| Crystal | System | Theory | Remark | Chain tilt with respect to the substrate normal [degrees] |
|---|---|---|---|---|
| unmodified RuAl (110) surface | ordered monolayer of the thiol C6H5F9S (R-SH → RS* + ½ H2, R = 1H,1H,2H,2H-perfluorohexyl), coverage 2.66 molecules nm⁻², 1 per surface cell | rev-vdW-DF2 | this kind of calculation missed its lab check; r2SCAN+rVV10's magnetism here may be an artefact; such tilts were far too large | 54 |
| bare Au(111) | ordered monolayer of the carboxylic acid C12H22O2 (R-COOH → RCOO* + ½ H2, R = undec-10-enyl), 4.58 molecules per nm², 1 per cell | rev-vdW-DF2 | this kind of calculation missed its lab check; such tilts were far too large; without the herringbone reconstruction | 37 |
| OH-saturated 4H-SiC(0001), each outermost Si carrying one OH | ordered monolayer of the aminosilane C12H29NSi (O-H* + R-SiMe2(NMe2) → O-SiMe2R* + HNMe2, R = octyl), coverage 2.44 molecules nm⁻², 1 per surface cell | rev-vdW-DF2 | this kind of calculation missed its lab check; on the hexagonally stacked one of this polytype's two terraces; such tilts were far too large | 54 |
| bare α-Al2O3(1-102) | ordered monolayer of the phosphonic acid C12H27O3P (R-PO(OH)2 → RPO3H* + H*, R = dodecyl, H* on a surface anion), 4.11 molecules per nm², 1 per cell | rev-vdW-DF2 | this kind of calculation missed its lab check; such tilts were far too large | 45 |
| bare Al(111) | ordered monolayer of the alcohol C10H5F17O (R-OH → RO* + ½ H2, R = 1H,1H,2H,2H-perfluorodecyl), 2.42 molecules per nm², 1 per cell | rev-vdW-DF2 | this kind of calculation missed its lab check; such tilts were far too large | 56 |
| pristine m-ZrO2(001) | ordered monolayer of the carboxylic acid C5H10O2 (R-COOH → RCOO* + H*, R = butyl, H* on a surface anion), coverage 3.73 molecules nm⁻², 1 per surface cell | rev-vdW-DF2 | this kind of calculation missed its lab check; such tilts were far too large; includes a rearrangement of the surface | 59 |